Simulation summary

- amorphous InGaZnO4 (cooled at 270 K/ps), O atom (bonded to 1 Ga and 3 Zn; 3.92 Å from the defect) at interstitial H (charge -1; as H on metal; nearest metals Ga at 1.7 Å, In at 2.3 Å, Ga at 2.5 Å, Ga at 2.6 Å and Zn at 3.1 Å): r2SCAN meta-GGA (remark: not checked against measurements; a learned potential made the glass; usually not the lowest form at this charge; without the cell's charged background, about 0.2 eV higher per unit of positive charge; with the core hole its sign may differ) initial-state O 1s core-level binding energy shift relative to the O average in the defect-free film 0.23 eV, initial-state oxygen 1s core-electron binding energy minus that of the same atom without the defect -0.01 eV
- tetragonal zirconium(IV) silicate (I41/amd, #141), Cu_i, chemical potentials referenced to the elemental phases: HSE06 hybrid DFT (remark: a lower state may be missing; not checked against measurements) formation energy for EF in the middle of the band gap 2.65 eV, energetically most favorable charge state, Fermi level halfway between VBM and CBM 1 e, E_f(q = +3, EF = E_VBM) -2.85 eV, E_f(q = +2, EF = E_VBM) -2.72 eV, E_f(q = +1, EF = E_VBM) -0.58 eV, E_f(q = -1, EF = E_VBM) 10.83 eV
- tetragonal copper dialuminide (I4/mcm, #140), pair of substitutional titanium (replacing aluminum) and interstitial hydrogen atoms, theta phase, supercell of 96 atoms when defect-free: PBEsol on rescaled r2SCAN geometries (remark: not checked against measurements; the interaction reaches far, so further shells and periodic images may matter) binding energy of the lowest-energy configuration found (positive = attractive) 0.239 eV
- electron-impact fragmentation of PdOCl gas into the cation PdO⁺ and the atomic anion Cl⁻: ωB97M-V//ωB97X-D3(BJ) (remark: not checked against measurements) thermochemical onset at 0 K 8.17 eV
- orthorhombic In2AuCa (Cmcm, #63), structure optimized with r2SCAN, axes chosen so that b > c > a: HSE06 + Boltzmann transport with a constant mean free path (remark: the same calculation in r2SCAN missed its lab check) ordinary low-field Hall coefficient RH for B ∥ a at 295 K (negative for electrons) -2.85 ×10⁻¹⁰ m³/C, 295 K ordinary Hall coeff. (low field, B along b, − for electrons, + for holes) 3.11 ×10⁻¹⁰ m³/C, weak-field ordinary Hall constant at 295 K for a c-axis field (positive if hole-like) 2.43 ×10⁻¹⁰ m³/C, ordinary Hall effect (OHE) coefficient averaged over orientations at 295 K (weak field, negative for electrons) 0.896 ×10⁻¹⁰ m³/C
- Si–O bond-breaking reaction of the OH⁻ anion with the hafnium silicate cluster Si(OH)3-OHf(OH)3 in water, with 3 extra explicit water molecules and 1 M etchant, via an associative route: ωB97M-V/SMD//B3LYP-D4 (remark: this method missed its lab check; the metal has fewer neighbors than in many solids, so may react far more easily than its film; the metal may hold too few waters; forms with a further bridge, which can be much lower, were left out) gas-phase electronic term ΔE‡_gas of the Gibbs energy of activation at 25 °C 75.8 kJ mol⁻¹, implicit-solvent correction to the activation free energy at 25 °C 7.4 kJ mol⁻¹, ZPE contribution to ΔG‡ at 25 °C -4.7 kJ mol⁻¹, thermal enthalpy contribution to ΔG‡ at 25 °C -0.2 kJ mol⁻¹, −TΔS‡ at 25 °C 0.3 kJ mol⁻¹
- gaseous PdF2, name: palladium difluoride: ωB97M-V//ωB97X-D3(BJ) (remark: not checked against measurements; a ground state's spin is unsure) IP_vert 11.85 eV, adiabatic ionization energy (AIE) 11.64 eV, electron affinity (vertical) 3.20 eV, electron affinity E(optimized neutral) − E(optimized anion) 3.52 eV
- CH2CH(CH2)O(ads) → CH2CHCH2(ads) + O(ads) on the Mo(321) surface: r2SCAN+rVV10//rev-vdW-DF2 (remark: the same calculation in rev-vdW-DF2 missed its lab check) activation energy (Ea) relative to the adsorbed reactant state 0.23 eV
- amorphous oxide with a metal composition of In:Ga:Zn = 1:2:1, Zn atom (with a share of the trapped electrons; neighbours O at 1.97, 2.02 and 2.22 Å; nearest metal Ga at 2.44 Å; 2.02 Å from the defect) at an O vacancy holding one H (charge -1; as H on metal; the missing O was bonded to 3 Ga; nearest metals Ga at 1.4 Å, Zn at 2.0 Å, Ga at 2.3 Å, Zn at 3.0 Å and Ga at 3.2 Å): r2SCAN meta-GGA (remark: such values missed their lab check; a learned potential made the glass; metals trap two of the electrons, and in HSE06 such forms are almost never as stable as charge +1; the sign means little, as η is near 1) C_Q(⁶⁷Zn) -28.4 MHz, quadrupolar asymmetry 0.91
- electron-impact fragmentation of CFClBrI gas into the cation CFClI⁺ and the atomic anion Br⁻: PBE0-D3(BJ)//ωB97X-D3(BJ) (remark: not checked against measurements) thermochemical onset at 0 K 7.07 eV
- rhombohedral YOF (R-3m), Ru on Y's site: DD-RSH-CAM nearest-neighbour Ru–O distance, charge state 0 1.88 Å, Ru dopant offset from the lattice site at q = 0 0.85 Å, nearest-neighbour Ru–O distance, charge state -1 1.97 Å, Ru dopant offset from the lattice site at q = -1 1.00 Å, nearest-neighbour Ru–O distance, charge state -2 2.04 Å, Ru dopant offset from the lattice site at q = -2 1.10 Å
- gaseous SiH2FI⁺, doublet, cation of: fluoroiodosilane: ωB97X-D3(BJ) r(Si-H) (center to ligand) 1.466 Å, distance between Si and F 1.567 Å, distance between Si and I 2.566 Å, angle between the Si–F and Si–H bonds 114 deg, angle between the Si–F and Si–I bonds 104 deg, θ(H–Si–H) 121 deg
- gas-phase reaction RhCp(vtms)(CO) → RhCp(vtms) + CO, vtms: vinyltrimethylsilane: a collision-limit estimate on PBE0-D3(BJ) (remark: not checked against measurements) log10 of an upper bound on the high-pressure rate constant in s⁻¹ at 200 °C -2.3, log10 of an upper bound on the high-pressure rate constant in s⁻¹ at 300 °C 1.2, log10 of an upper bound on the high-pressure rate constant in s⁻¹ at 400 °C 3.7
- gaseous RuCl(NH2), name: amidochlororuthenium: binary-encounter-Bethe (BEB) theory on Hartree-Fock orbitals with an ωB97M-V threshold (remark: not checked against measurements; its ionization threshold is unsure; Hartree-Fock's electronic state may differ from DFT's) peak value of the total electron ionisation cross-section Q_ion 10.8 Å², electron ionization (EI) cross-section peak energy 74 eV
- gas-phase dissociation BBr3(SMe2)⁺ (in loosely held pieces) → BBr2(SMe2)⁺ + Br: ωB97M-V//ωB97X-D3(BJ) (remark: not checked against measurements; DFT may falsely share the charge between the ion's pieces) E_diss at 0 K 0.58 eV
- amorphous Ta2O5 with 4.7 OH/nm², reaction O-H* + Si(nPr)(OMe)3 → O-Si(nPr)(OMe)2* + MeOH (Si(nPr)(OMe)3 = trimethoxy(propyl)silane), 1.27 nm² supercell, gas pressure 10 Pa: transition-state theory on HSE06-D3(BJ)//r2SCAN+rVV10 (remark: r2SCAN+rVV10 missed its lab check on sticking probabilities; one patch of a glass that a learned potential made; the saddle may be that of another motion; the slab has a lower form) Arrhenius activation energy referenced to the adsorbed state at 250 °C 1.13 eV, lg(k/s⁻¹) for the reaction starting from the adsorbed state, 250 °C 2.1, log10 of the reaction probability per impingement at T = 250 °C -4.2
- rhombohedral lead zirconate titanate 50/50 (R3m, #160), Mo_i: r2SCAN with HSE06 band edges (remark: a lower state may be missing; less sure for a partly filled d or f shell; a charge may not be stable; the host's gap is unsure) (5+/4+) transition level above the valence band 1.75 eV, (5+/4+) transition level below the conduction band 2.13 eV, (4+/3+) transition level above the valence band 1.95 eV, (4+/3+) transition level below the conduction band 1.93 eV
- HfO2 (polar orthorhombic Pca2₁) doped with Ba on 3.12% of the cation sublattice and charge-balanced by vacancies on 1.56% of O sites, σ = 0, Hf31BaO63 SQS (one configuration), homogeneous P reversal through P4_2/nmc: r2SCAN meta-GGA (remark: not checked against measurements) switching barrier Eb 81.6 meV per formula unit, energy of the switched state relative to the initial state, with the dopant sites unchanged 50.0 meV per formula unit, switched charge density along c divided by two (Ps) 46.7 μC/cm2
- bare Cu(111), reaction Hf(NMe2)4 → C8H23HfN4* + H* (by C-H scission; Hf(NMe2)4 = tetrakis(dimethylamido)hafnium) at a full inhibitor layer of acetylacetone (enol) (bound by Hacac → C5H7O2* + ½ H2; 2.7 per nm²), less one molecule per cell,, 1.48 nm² cell: optB88-vdW//r2SCAN+rVV10 (remark: not checked against measurements; the inhibitors move aside, over an unknown barrier) transition-state energy relative to the separated reactants -0.21 eV, ΔE‡ (from the adsorbed state) 1.00 eV
- monoclinic Al7GaN8 (Cm, #8), Y_Al, chemically ordered alloy, 2a site, 4 N neighbors, mean bond length 1.90 Å: r2SCAN meta-GGA nearest-neighbour Y–N distance, charge state +1 2.14 Å, Y dopant offset from the lattice site at q = +1 0.16 Å, nearest-neighbour Y–N distance, charge state 0 2.16 Å, Y dopant offset from the lattice site at q = 0 0.06 Å
- perovskite SrTiO3 with 2 Ga for Ti and 1 O vacancy in 8 formula units, lowest arrangement found, stress-free, space group Pmm2, pseudocubic axes a ≤ b ≤ c, single domain at 0 K and fixed strain: DFT-LDA (remark: the same calculation in r2SCAN+rVV10 missed its lab check; functionals disagree over twofold along one direction; the cell is polar, so this may be a frozen ferroelectric's response; omits the quantum motion that keeps real SrTiO3 non-polar) ⟨εs⟩ 131, εs along a 86.5, zero-frequency dielectric constant for E ∥ b 91.6, static relative permittivity along the c axis 215
- gaseous CH3CF=CH2, name: 2-fluoropropene: B2GP-PLYP-D3(BJ)//ωB97X-D3(BJ) IP_vert 9.86 eV, adiabatic ionization energy (AIE) 9.46 eV
- oxygen vacancy in amorphous indium–gallium oxide (In:Ga atomic ratio 3:1), 180-atom cell, configuration 5: DD-PBE0 (remark: a learned potential made the glass; not checked against measurements; corrected for the glass's own relaxation) depth of the thermodynamic transition level ε(+2/0) below the CBM, using the most stable site for each charge -0.37 eV
- α-aluminum(III) oxide (R-3c, #167), Mg_Al-H_i, charge +2, spin 1, about C1 symmetry, nucleus: O with 3 Al at 1.88 to 2.00 Å, 2.72 Å from the atom with the most spin: HSE06 hybrid DFT ¹⁷O isotropic hyperfine coupling constant -26.1 MHz, oxygen-17 anisotropic hyperfine constant b, defined by A∥ = a + 2b -59.9 MHz, e²qQ/h for ¹⁷O -12.4 MHz, η_EFG 0.19, integrated spin magnetization in the atom's Voronoi volume 0.771 electrons, site-projected net spin of s character (PAW sphere) 0.012 electrons